{"formula": "the gas-phase dissociation YCl2(SMe) → YCl2 + SMe", "xc": "B2GP-PLYP-D3(BJ)//ωB97X-D3(BJ)", "remark": "not checked against measurements", "bond dissociation energy at 0 K [eV]": 3.72}
{"formula": "removal of SiF3 from gaseous (SiF3)2O to leave SiF3O", "case": "parent molecule: hexafluorodisiloxane", "xc": "PBE0-D3(BJ)//ωB97X-D3(BJ)", "remark": "not checked against measurements", "bond dissociation energy at 0 K [eV]": 6.17}
{"formula": "splitting of a free CrOF molecule into neutral CrF and O fragments", "xc": "PBE0-D3(BJ)//ωB97X-D3(BJ)", "remark": "not checked against measurements", "bond dissociation energy at 0 K [eV]": 4.80}
{"formula": "the gas-phase dissociation TeO2F2 → TeOF2 + O", "xc": "PBE0-D3(BJ)//ωB97X-D3(BJ)", "remark": "not checked against measurements", "bond dissociation energy at 0 K [eV]": 1.75}
{"formula": "splitting of a free RuBr(CO)2 molecule into neutral Ru(CO)2 and Br fragments", "xc": "r2SCAN-D4//ωB97X-D3(BJ)", "remark": "not checked against measurements", "bond dissociation energy at 0 K [eV]": 3.60}
{"formula": "gas-phase dissociation InMe3(C2H4) → InMe2(C2H4) + CH3", "xc": "r2SCAN-D4//ωB97X-D3(BJ)", "remark": "not checked against measurements", "bond dissociation energy at 0 K [eV]": 2.33}
{"formula": "gas-phase dissociation SbMe2(iPr) → SbMe(iPr) + CH3", "xc": "B2GP-PLYP-D3(BJ)//ωB97X-D3(BJ)", "remark": "not checked against measurements", "bond dissociation energy at 0 K [eV]": 2.47}
{"formula": "removal of OH from gaseous RhF2(OH) to leave RhF2", "xc": "PBE0-D3(BJ)//ωB97X-D3(BJ)", "remark": "not checked against measurements", "bond dissociation energy at 0 K [eV]": 1.99}